LDA predicts that AsSe3S2F (P1) (remark: doubtful: it includes the strain energy of another functional's geometry) has an energy relative to the composition-weighted average of AsS5F and AsSe5F in their P1 forms of 15.42 meV per atom.